Computed values

According to BEEF-vdW on rescaled rev-vdW-DF2 geometries, N at a subsurface interstitial site of Nb(110) (1.6 N atoms/nm², most stable site up to 2.15 Å deep) (remark: the same calculation in rev-vdW-DF2 missed its lab check on pure metals) has a ΔE_abs for NH3(g) → N(abs) + 3/2 H2(g) (negative if exothermic) of -1.14 eV and an energy with respect to surface-adsorbed N of 0.50 eV.
At the RPBE on rescaled rev-vdW-DF2 geometries level, atomic phosphorus occupying a subsurface interstice of silicon/titanium-terminated TiSi(210) (axes b < c < a, 1.0 P atoms/nm², most stable site 2.15 to 4.3 Å deep) (remark: the same calculation in rev-vdW-DF2 missed its lab check on pure metals; metastable, as a structure with a displaced host atom lies over 1 eV lower) shows a ΔE_abs for PH3(g) → P(abs) + 3/2 H2(g) (negative if exothermic) of 2.44 eV and an energy with respect to surface-adsorbed P of 3.13 eV.